DFT results

orthorhombic La<sub>2</sub>CuAsS<sub>5</sub> in Ima2 was studied in PET-OMat-S (machine-learned potential), where its cell volume per atom equals 21 Å³ per atom.